## rutile PdO2, pressure: 8 GPa
PBE results
change in volume: -3.929 %

## Pb2GaNbO6 (Amm2)
PBEsol results
remark: doubtful
mean electron mass: 2.64 m_e

## Pb3ZrTi2O9 (Cmmm)
PBEsol results
volume: 13 Å³/atom

## tungsten chromium oxide (WCrO6) (P4/mbm, tetragonal)
PET-OMAD-S (machine-learned potential) results
remark: without LO-TO splitting
top optical phonon: 1024 cm-1